Within r2SCAN50, PbGe2Si5 in I-42m is found to have a calculated energy gap of 2.56 eV.